Simulation summary

## Ti4Fe2As3, thin film exposing the (010) face, about 11 Å thick ({10-10} on the underlying hexagonal axes), with Nb for the outermost Ti
HSE06 hybrid DFT results
calculated energy gap: 0.0 eV

## trigonal Sn2PtS2Se4 [P3m1], neutral selenium vacancy (site 4 of 4), 36-atom cell, from the pure elements
SCAN+rVV10 results
remark: doubtful: it includes the strain energy of another functional's geometry
defect formation energy: 1.4 eV